Computed values

MgPb2Sn2Te5 (space group Imm2) was studied in PBEsol (remark: without LO-TO splitting), where its ω_max(Γ) equals 184 cm^-1.
Within PBEsol, RbLi2InBr5Cl (space group P1) (remark: without LO-TO splitting) is found to have an ω_max(Γ) of 288 cm^-1.